Task: estimate the rev-vdW-DF2 result for adsorbed SiF(CH₃)₂ on Ru(0001).
Answer: shortest bond from adsorbate Si to surface Ru 2.40 Å, shortest bond from adsorbate F to surface Ru 2.39 Å, longest C-Si bond length within the adsorbate 1.91 Å and Si-F bond length within the adsorbate 1.70 Å